First-principles data

AsCuSr (P6₃/mmc); DFT (r2SCAN); C11 153 GPa; C12 36.9 GPa; C13 29.4 GPa; C33 95.5 GPa; C44 38.9 GPa
Tb6PuO12 (R-3); hybrid DFT (HSE06) (remark: 4f levels left out); computed direct gap E_g^dir 2.72 eV
Co₄LaNaP₄ (P4/mmm); DFT (r2SCAN); free-carrier plasma frequency 3.85 eV; RMS Fermi velocity 3.98 ×10⁵ m/s; ρ_0 × λ 14.0 ×10⁻¹⁶ Ω m²; minimum unscreened plasma frequency 3.33 eV; ω_p,max 4.09 eV; ρ × λ (best axis) 12.4 ×10⁻¹⁶ Ω m²
La2CoSi3 (P6/mmm); DFT (r2SCAN); magnetic moment per atom 0.00 μB per atom
vacancy-ordered double perovskite Cs2CrI6 (Fm-3m); r²SCAN+U+rVV10; volume per atom 40.2 A^3/atom
Cd4OF6 (P42/nmc); DFT (r2SCAN); V_zz(Cd) -11.1 ×10²¹ V/m²; EFG asymmetry parameter η at the Cd site 0.19; V_zz(O) -1.64 ×10²¹ V/m²; EFG asymmetry parameter η at the O site 0.00; absolute value of eQV_zz/h at the oxygen nucleus 1.01 MHz; highest pure quadrupole resonance frequency of oxygen 0.304 MHz
HfTa2Rh5 (Pbam); DFT (r2SCAN); σ_abs/V for a small spherical nanoparticle in water at λ = 400–700 nm 8.6 μm²/μm³; σ_abs/V for a small spherical nanoparticle in water at λ = 700–1350 nm 3.5 μm²/μm³
Re₂₄Ti₅ (I4̄3m); DFT (r2SCAN); d_NN(Re–Re) 2.48 Å; Ti–Re nearest-neighbor distance 2.70 Å
Co₃Cu (R3̄m); DFT (r2SCAN); volume per atom 10.9 A^3/atom
AlCa₂Zn₇ (P4̄m2); DFT (r2SCAN); compression modulus 64 GPa
Sr8Bi4H2O (I4/mmm); r²SCAN+rVV10; energy separation between the two highest valence bands 0.00 eV
SrCo2V2O8 (I41cd); r²SCAN+U; average Sr Bader charge 1.69 e; average Co Bader charge 1.47 e; average V Bader charge 2.26 e; average O Bader charge -1.14 e